Simulation summary

Calculations on Ge$_4$La$_2$MnNi$_3$ (P-4m2) with DFT (LDA) (remark: doubtful: it includes the strain energy of another functional's geometry) yield a formation energy of -0.62 eV per atom.
Calculations on FHLa$_2$Se$_2$ (P-6m2) with rSCAN yield a formation energy of -2.56 eV per atom.
With DFT (r2SCAN), we obtain for B$_2$CoO$_6$Sr$_2$ (C2/m) a formation energy of -2.71 eV per atom.
With DFT (r2SCAN), we obtain for hexagonal Mn$_3$Sn (P6$_3$/mmc) a formation energy of -0.04 eV per atom.
With DFT-PBEsol, we obtain for CInOY (P6$_3$mc) a formation energy of -1.18 eV per atom.
Calculations on Ca$_2$FeP$_2$Ru$_3$Si$_2$ (Iba2) with mBEEF (remark: doubtful: it includes the strain energy of another functional's geometry) yield a formation energy of -0.74 eV per atom.
With RPA@PBEsol, we obtain for Ru3Ge (Pm-3m) (remark: doubtful: it includes the strain energy of another functional's geometry) a formation energy of 0.21 eV per atom.
Calculations on C$_8$H$_{18}$N$_2$S$_4$ (C2/m) with rVV10 yield a formation energy of -0.16 eV per atom.
With SevenNet-l3i5 (machine-learned potential), we obtain for AlLa$_4$SbSe$_2$ (P2/m) a formation energy of -1.36 eV per atom.
With DFT-PBEsol, we obtain for ClCoO$_3$Sr$_2$ (P4/nmm) (ferromagnetic configuration) a formation energy of -2.18 eV per atom.
Calculations on Bi2Ir2O7 (Fd-3m) with DFT-PBEsol yield a formation energy of -1.11 eV per atom.
With DFT (r2SCAN), we obtain for AuIn3P2Te2 (P-4m2) a formation energy of -0.31 eV per atom.
Calculations on CuNiPt$_2$ (P-1) with PET-OMat-S (machine-learned potential) yield a formation energy of -0.08 eV per atom.
With DFT-PBEsol, we obtain for Sr2Pd2Ag (P4/mbm) a formation energy of -0.42 eV per atom.
Calculations on InS$_3$Sb$_3$Te$_3$ (Pm) with MACE-MPA-0 (machine-learned potential) (remark: doubtful: it includes the strain energy of another functional's geometry) yield a formation energy of -0.21 eV per atom.
Calculations on ordered WZrS$_{2.5}$Se$_{1.5}$ (P3m1) with hybrid DFT (HSE06) (remark: doubtful: it includes the strain energy of another functional's geometry) yield a formation energy of -0.94 eV per atom.